{"compound": "intermediate in the aqueous cleavage of the Si-Br bond of SiH(SiH3)2-Br (a cluster model of silicon after a halogen's etch) by water", "system": "3 further explicit waters, in pure water, associative path; at this point: adduct", "method": "B3LYP-D4/C-PCM", "internuclear distance of the scissile Si–Br bond to the leaving group [angstrom]": 2.794, "interatomic distance between Si and O in the new bond [angstrom]": 1.857, "angle subtended at the central atom by the added group and the leaving group [°]": 176}
{"compound": "gas-phase ligand-exchange TS for TaBr₅ + Si₂H₆ → TaHBr₄ + SiH₃SiH₂Br", "system": "along the singlet reaction coordinate", "method": "ωB97X-D3(BJ)", "r(Si–Br) for the bond being formed [angstrom]": 2.45, "MBO(Si···Br) for the bond being formed": 0.68}
{"compound": "the transition state of the gas-phase reaction MoO2Br2 + Si(OCH3)(OSiH3)3 → MoO2(CH3O)Br + SiBr(OSiH3)3", "system": "singlet path; second reactant: a molecular model of a methoxy group; surface modeled: silica", "method": "ωB97X-D3(BJ)", "r(Si–Br) for the bond being formed [angstrom]": 2.31, "MBO(Si···Br) for the bond being formed": 0.78}
{"compound": "the reactant complex of the gas-phase ligand exchange TaBr5 + SiH3N(CH3)2 → Ta(N(CH3)2)Br4 + SiH3Br", "system": "singlet", "method": "ωB97X-D3(BJ)", "Si-Br internuclear distance for the bond formed in going from reactants to products [angstrom]": 3.22, "MBO of the Si–Br bond that forms in the reaction": 0.07}